DFT (PBEsol) predicts that Al_{Ni} (site 1 of 2) in TiNi2 intermetallic in P63/mmc (site fraction 1/24) has a density of electronic states g(E) within roughly 0.4 eV on either side of the Fermi level of 1.309 states/eV per atom.
DFT (r2SCAN) gives Sn substituting for Mo in MoAl5 in P6322 (1 in 8) a density of electronic states g(E) within roughly 0.4 eV on either side of the Fermi level of 0.302 states/eV per atom.
r2SCAN+SOC predicts that Ir substituting for In in TiAl3-type Pd3In in I4/mmm (1 in 8) has a density of electronic states g(E) within roughly 0.4 eV on either side of the Fermi level of 0.646 states/eV per atom.
HSE03 gives Ga_{Al} in Ba2CaPt7Al2 intermetallic in C2/m (site fraction 1/6) a density of electronic states g(E) within roughly 0.4 eV on either side of the Fermi level of 0.311 states/eV per atom.
hybrid DFT (HSE06) gives Ge_{Al} (site 2 of 5) in La2AgAl7 intermetallic in P-4m2 (site fraction 1/28) a density of electronic states g(E) within roughly 0.4 eV on either side of the Fermi level of 0.300 states/eV per atom.
DFT (r2SCAN) predicts that Ge_{Co}^0 (next to 3 Ge and 6 Hf) in hafnium cobalt germanide (HfCoGe) in P-62c (36-atom supercell) has a density of electronic states g(E) within roughly 0.4 eV on either side of the Fermi level of 0.335 states/eV per atom.
DFT (PBEsol) gives V_{Ta}^0 (3-fold site) in tantalum molybdenum aluminum carbide (Ta3Mo3Al2C4) in P-3m1 (48-atom supercell) (remark: doubtful: the cell isn't fully relaxed) a density of electronic states g(E) within roughly 0.4 eV on either side of the Fermi level of 0.476 states/eV per atom.
r2SCAN+SOC predicts that iridium rhodium copper silicide (IrRhCuSi) in F-43m has a density of electronic states g(E) within roughly 0.4 eV on either side of the Fermi level of 0.402 states/eV per atom.
DFT (PBEsol) gives In_{Mg}^0 (next to 4 In, 6 Mg and 2 Zn) in ordered Mg2.5Zn0.5In in C2/m (32-atom supercell) a density of electronic states g(E) within roughly 0.4 eV on either side of the Fermi level of 0.378 states/eV per atom.
DFT (PBEsol) predicts that W_{Ta} (site 2 of 2) in TaSi2C3 in Cm (site fraction 1/6) has a density of electronic states g(E) within roughly 0.4 eV on either side of the Fermi level of 0.267 states/eV per atom.
optB88-vdW predicts that Se_{Te} in lanthanum iridium telluride (La6IrTe2) in P31m (site fraction 1/6) has a density of electronic states g(E) within roughly 0.4 eV on either side of the Fermi level of 1.089 states/eV per atom.
DFT (r2SCAN) gives Cu_{Pt} (14-fold site) in Pt3NiAl4 intermetallic in P4/mmm (site fraction 1/12) a density of electronic states g(E) within roughly 0.4 eV on either side of the Fermi level of 0.334 states/eV per atom.
DFT (PBEsol) predicts that Sn substituting for V (12-fold site) in V3B2 in P4/mbm (1 in 18) has a density of electronic states g(E) within roughly 0.4 eV on either side of the Fermi level of 0.408 states/eV per atom.
r2SCAN+SOC gives Ba2Pd5B4 in C2/m a density of electronic states g(E) within roughly 0.4 eV on either side of the Fermi level of 0.262 states/eV per atom.
DFT (LDA) gives Se_{Te}^0 in ZrPtSe2Te2 in P-3m1 (24-atom supercell) a density of electronic states g(E) within roughly 0.4 eV on either side of the Fermi level of 0.320 states/eV per atom.
optB88-vdW gives Ta substituting for Nb in ZrNbRuC in P-6m2 (1 in 8) a density of electronic states g(E) within roughly 0.4 eV on either side of the Fermi level of 0.630 states/eV per atom.